Simulation summary

At the SevenNet-0 (machine-learned potential) level, Ir1 Mn3 (space group #194) ([1-100] axis strained uniaxially by +4.5%) shows a ΔE vs. the undeformed cell of 6.013 meV/atom and a uniaxial stress (tension positive) of 6.103 GPa. According to PET-OMat-S (machine-learned potential), Sc2AlGaO6 (space group Cm) (-2.4% biaxial strain in the (010) plane) has a ΔE vs. the undeformed cell of 14.40 meV/atom and a mean in-plane stress (negative in compression) of -8.667 GPa. At the DFT (PBEsol) level, In4 Mo1 (space group #71) shows a N(E) within ~0.2 eV of EF of 0.602 states/eV per atom, a spin polarization near EF of -2.45 % and a largest local magnetic moment (spin contribution) of 1.001 μB. According to HSE06 hybrid DFT, Hf1 O9 Sr3 Ti2 (space group #123) ((110) in-plane biaxial strain of +1.6%, no out-of-plane cell relaxation) has a calculated smallest direct gap of 3.522 eV. At the DFT (PBE) level, Cd1 Pb1 Te2 (space group #166) ((0001) in-plane biaxial strain of -0.5%) shows a strain perpendicular to the (0001) plane of 0.521 %. According to DFT (PBEsol), LiCaAgAl (space group F-43m) (at 5 GPa) has a lowest Γ-point phonon frequency excluding acoustic modes (imaginary reported as negative) of 139.1 cm⁻¹. At the r²SCAN+D4 level, ordered Ga0.5Al0.5Sb (space group #8) (remark: doubtful: it includes the strain energy of another functional's geometry) shows a formation energy from the elements of -0.21 eV atom⁻¹. According to DFT (PBE), As1 In4 N1 P2 (space group #160) has a formation energy from the elements of -0.02 eV atom⁻¹. At the rev-vdW-DF2 level, I6 Ni1 Sn1 (space group #146) shows a formation energy from the elements of -0.56 eV atom⁻¹. At the PET-OMAD-S (machine-learned potential) level, ordered Sc0.5Ga0.5N (space group #164) shows a formation energy from the elements of -1.12 eV atom⁻¹. According to r2SCAN meta-GGA, O2 Pb1 Se1 Ti1 (space group #123) has a density of 7.368 g cm⁻³, an average nearest-neighbour interatomic distance of 2.280 angstrom, a lattice parameter a of 3.994 angstrom, a unit cell dimension c of 5.171 angstrom and an average of the 2 shortest interatomic distances from the Se site of 2.586 angstrom. According to DFT (PBE), Sn1 Ti6 Zn1 (space group #187) ((11-20) in-plane biaxial strain of -0.5%) has a ΔE vs. the undeformed cell of 0.530 meV/atom and a mean in-plane stress (negative in compression) of -0.975 GPa.